TiCo4Cu in F-43m (in the TiCo4Pt lattice) was studied in DFT-PBEsol (remark: doubtful), where its incompressibility equals 159 GPa.